The reaction OH* + CF3COOH → O2CCF3* + H2O on model SiOCH: methylated a-SiO<sub>2</sub>, 2.8 Si-CH<sub>3</sub> nm⁻², 1.4 OH nm⁻² (simulation cell cross-section 1.45 nm²) was studied in ωB97M-V//r2SCAN+rVV10 (remark: r2SCAN+rVV10 missed its lab check on barriers; one patch of a glass that a learned potential made; the slab may have a lower form), where its E<sub>a</sub> from the adsorbed state equals 0.97 eV and its E<sub>TS</sub> relative to the separated reactants equals 0.18 eV.

Within rev-vdW-DF2 on r2SCAN+rVV10 geometries, lone Ni atom on a substrate-free pristine 1T-PtS<sub>2</sub> single layer (remark: the same calculation in r2SCAN+rVV10 missed its lab check; may not be converged) is found to have an E<sub>TS</sub> (through-sheet penetration, free atom = 0) of -0.78 eV.

Nitrogen in an interstitial position adjacent to oxygen in an interstitial position in diamond cubic Si (charge 0, spin 1/2, about Cs symmetry, nucleus: Si with 1 N at 1.75 Å and 3 Si at 2.32 to 2.42 Å, 2.72 Å from the atom with the most spin) was studied in hybrid DFT (HSE06) (remark: this charge is never the stable one), where its site spin magnetisation (Voronoi-cell integration) equals 0.028 electrons, its site-projected net spin of s character (PAW sphere) equals 0.004 electrons and its atomic d spin population ρ<sub>d</sub> (PAW sphere) equals 0.006 electrons.

The reaction Hf(NEtMe)4 → HfC12H32N4(H)* (in which the surface's O-H bond parts, with what it took from the surface in brackets; Hf(NEtMe)4 = tetrakis(ethylmethylamido)hafnium) at a full inhibitor layer of bis(dimethylamino)dimethylsilane (bound by SiMe2(NMe2)2 + H* → SiC4H12N* + C2H7N; 1.7 per nm²) on a-HfO<sub>2</sub> with a surface OH coverage of 6.7 per nm² (simulation cell cross-section 1.19 nm²) was studied in ωB97M-V//r2SCAN+rVV10 (remark: not checked against measurements; a product has no bond to the surface, and might desorb; one patch of a glass that a learned potential made), where its reaction energy before product desorption, relative to the separated reactants equals -0.98 eV.

Within RPBE//rev-vdW-DF2, the reaction Hacac* → acac* + H* on Cu(111) (Hacac: acetylacetone (enol), acac: acetylacetonate) (remark: not checked against measurements) is found to have an energy of reaction with all species adsorbed separately of 0.43 eV.

Within DFT (LDA), Ba-alloyed SrTiO<sub>3</sub> perovskite with 3 Ba on the Sr sublattice per 4 formula units (configuration: lowest-energy found, stress: none, space group: Pm, axes: pseudocubic (a ≤ b ≤ c)) (remark: not checked against measurements; a lower form of the perovskite cell exists; omits the quantum motion that keeps real SrTiO3 non-polar; includes local shifts around the defects) is found to have an average polar displacement of Ti along a of 0.050 angstrom, an average polar displacement of Ti along b of 0.069 angstrom and an average Ti polar off-centering along c of 0.069 angstrom.

Within transition-state theory on r2SCAN+rVV10, the reaction Si-CH3 + H2 → Si-H + CH4 of one molecule with one Si-CH3 bond in porous carbon-doped oxide (SiCOH) with a methyl-to-silicon ratio of 2:3 (Si<sub>27</sub>C<sub>18</sub>O<sub>45</sub>H<sub>54</sub> supercell) (at one 1.84 Å Si–C linkage selected for a low-energy saddle point, target Si bonded to 3 O and 1 C, leaving C to 3 H and 1 Si, with Si–C–X angles of 109°, 111° and 112°) (remark: not checked against measurements; the glass is a bond-switching model; other bonds change too; no tunnelling or back reaction) is found to have a log₁₀ A (pre-exponential factor A in s⁻¹, with zero-point correction, 25 °C) of 9.0, a log10(k/s⁻¹) at 400 °C, with the molecule already next to the bond of -13.1, a log10 of the rate in s⁻¹, normalized per bond, at the equilibrium gas loading for 1 bar and 400 °C of -15.8, a log₁₀ A (pre-exponential factor A in s⁻¹, with zero-point correction, 400 °C) of 9.1, a log10(k/s⁻¹) at 900 °C, with the molecule already next to the bond of -3.8 and a log10 of the rate in s⁻¹, normalized per bond, at the equilibrium gas loading for 1 bar and 900 °C of -6.3.

gaseous ZnMe(SMe) (name: (methanethiolato)(methyl)zinc) was studied in PBE0-D3(BJ)//ωB97X-D3(BJ) (remark: not checked against measurements; the ion is at best metastable), where its EA_ad equals 0.03 eV and its E(neutral) − E(anion) at the anion's equilibrium geometry equals 0.96 eV.

Within DFT (LDA), wurtzite Al<sub>0.75</sub>Sc<sub>0.25</sub>N co-doped with Ca (2.08% of cation sites) and Hf (2.08% of cation sites) (fully relaxed, single Al<sub>34</sub>Sc<sub>12</sub>HfCaN<sub>48</sub> SQS) (remark: the same calculation in r2SCAN+rVV10 missed its lab check) is found to have an electromechanical coupling coefficient k_t² of 19.4 %.

Within RPBE-D3//r2SCAN+rVV10, CF2 adsorbed on Si0.5Ge0.5(100), with OH on each dimer's Si and H on its Ge, on alternate sides of the row (coverage 0.82 per nm², intact) (remark: not checked against measurements; one random arrangement of the alloy; at best metastable, as a reacted form is lower in r2SCAN+rVV10) is found to have an E<sub>ads</sub> (negative for stable adsorption) of -0.51 eV.

Within HSE06//r2SCAN+rVV10, hydroxylated m-ZrO<sub>2</sub>(-111) (4.5 bridging OH/nm²) after adsorption of 0.8 HF/nm² (1.33 nm^2 surface supercell) (remark: a rebuilt layer, which a real surface needn't reach) is found to have a change in the vacuum level from the unmodified surface, with potentials aligned deep in the slab of 0.12 eV.

the gas-phase reaction Si(OMe)3(StBu) → Si(OMe)3 + StBu was studied in ωB97M(2)//PBE0-D3(BJ) (remark: not checked against measurements), where its bond dissociation enthalpy, ΔH_298 equals 398.8 kJ/mol.

Within DFT (r2SCAN), an O atom (bonded to 1 In, 2 Ga and 1 Zn at 1.87 to 2.39 Å) in non-crystalline In–Ga–Zn oxide with [In]:[Ga]:[Zn] = 1:3:2 (sample 7, generated by quenching, no defect introduced) (remark: such values missed their lab check; a learned potential made the glass) is found to have a ¹⁷O C_Q of 2.97 MHz and a quadrupolar asymmetry parameter η<sub>Q</sub> of 0.71.

Within LAK on r2SCAN geometries, the 3C polytype of SiC (F-43m) with indium substituting for 3.7% of the carbon at a dopant density of 1.8×10²¹ cm⁻³ (regularly spaced neutral dopants, constrained to the pristine r2SCAN cell, no SO coupling) (remark: not checked against measurements) is found to have a calculated mean energy of the majority-spin In p level in the gap (above the valence band edge) of 1.70 eV, a calculated bottom of the majority-spin In p level in the gap (above the valence band edge) of 0.84 eV, a calculated top of the majority-spin In p level in the gap (above the valence band edge) of 2.31 eV, a fractional occupation of the in-gap In p level in the majority spin channel of 99 % and a share on In of the majority-spin In p level in the gap of 32 %.

Hf in place of Zr at the 180° domain wall on (100) in polar orthorhombic (Pca21) Hf0.5Zr0.5O2 (with the tetragonal pattern kept and the polar layers in register, cations ordered in planes that alternate along c, charge 0, defect at (0.5, 0, 0.5) of the non-polar parent's cell, one defect per 51 Å² of wall, wall moving with oxygen staying in its cation tetrahedron) was studied in r2SCAN+rVV10 (remark: not checked against measurements; the fixed cell favours places midway through a step; depends on the cell's width), where its activation energy for the domain wall to step through the defect (easier direction) equals 0.303 eV, its harder-direction activation barrier for a domain-wall step across the defect equals 0.303 eV, its overall DW propagation barrier across the defect site (easier direction) equals 0.303 eV and its overall barrier to wall passage through the defect, higher-barrier direction equals 0.303 eV.

Within RPBE//rev-vdW-DF2, dissociation of adsorbed AlH(CH<sub>3</sub>)<sub>2</sub> into Al(CH<sub>3</sub>)<sub>2</sub>* and H* on Al-terminated Al<sub>3</sub>Ta(110) (remark: this method puts whole depositions too far uphill) is found to have an energy of reaction with all species adsorbed separately of 0.62 eV.

Within r2SCAN+rVV10, SO2 adsorbed on bare cubic TaN(100), distorted (coverage 0.65 per nm², intact) (remark: distant slab atoms move, so it may depend on the cell's size; the thin slab distorts; the surface is metastable, as it has a lower form) is found to have a closest bonding distance of adsorbate S to surface Ta of 2.59 angstrom, a closest bonding distance of adsorbate O to surface Ta of 2.10 angstrom and a largest S-O bond length change upon adsorption of 0.181 angstrom.

Bis(cyclopentadienyl)dimethylhafnium adsorbed on a full inhibitor layer of acetylacetone (enol) (bound by Hacac + NH2* → C5H7O2* + NH3; 3.4 per nm²) on non-crystalline Si<sub>3</sub>N<sub>4</sub> with 4.3 surface NH<sub>2</sub> and 4.3 surface NH per square nanometer (simulation cell cross-section 1.16 nm²) was studied in transition-state theory on rev-vdW-DF2//r2SCAN+rVV10 (remark: not checked against measurements; one patch of a glass that a learned potential made; the slab has a lower form; with estimated vibrations), where its k<sub>B</sub> T² d ln k<sub>des</sub>/dT for molecular desorption at 250 °C equals 0.55 eV, its log10 of the rate coefficient for molecular desorption in s⁻¹ at 150 °C equals 11.2 and its log10 of the rate coefficient for molecular desorption in s⁻¹ at 250 °C equals 12.5.

Hf(MeCp)2Me(OMe) adsorbed on amorphous Si2N2O with 1.7 NH2, 3.4 OH and 3.4 NH per nm² (coverage 0.85 per nm², intact) was studied in r2SCAN+rVV10 (remark: one small patch, and a learned potential made the glass; the surface is metastable, as it has a lower form), where its Bader net charge on the adsorbed molecule or its fragments equals 0.02 e and its shift in the local vacuum level above the surface upon adsorption equals -0.42 eV.

Within ωB97M(2)//PBE0-D3(BJ), the gas-phase reaction [CdCl2]2 → 2 CdCl2 (remark: not checked against measurements) is found to have a heat of dissociation at 298 K of 93.1 kJ/mol.

Within hybrid DFT (HSE06), wurtzite Al0.67Sc0.33N with Zn on 2.08% of the cation sites and Hf on 2.08% of the cation sites (stress-free, one quasi-random Al30Sc16HfZnN48 cell) (remark: not checked against measurements) is found to have an a-axis lattice constant of 3.279 angstrom and a cell length c of 4.997 angstrom.

Within r2SCAN+rVV10, the reaction SiH2(NEt2)2 → SiH(NEt2)2* + H* (SiH2(NEt2)2 = bis(diethylamino)silane) at a full inhibitor layer of aniline (bound by aniline → C6H6N* + ½ H2; 2.6 per nm²), less one molecule per cell, on bare Mo(110) surface (simulation cell cross-section 1.54 nm²) is found to have a Si–H distance between the reacting atoms in the transition state of 2.15 angstrom and a H–Mo distance between the reacting atoms in the transition state of 3.09 angstrom.

an isolated pair of neutral Mn and Au atoms (lowest electronic state found, spin-unrestricted) was studied in scalar-relativistic CCSD(T) (remark: unlike r2SCAN's), where its N<sub>α</sub> − N<sub>β</sub> at R = 1.3 Å equals 2 and its N<sub>α</sub> − N<sub>β</sub> at R = 1.5 Å equals 6.

Within HSE06 on r2SCAN geometries (VASP), N on Si's site at the double Shockley stacking fault (6,2) on (0001) in SiC (P63mc) (4H polytype, Zhdanov numbers counted towards the Si face, charge +1) (remark: not checked against measurements; uncertain by about 0.01 eV from the potential step across the fault) is found to have an energy change on moving the guest from a bulk cubic site on its lower-energy side of the polar fault to the site nearest the fault plane (negative if bound) of 0.113 eV and an energy change on moving the guest from a bulk cubic site on its lower-energy side of the polar fault to the lowest-energy site near the fault (negative if bound) of 0.054 eV.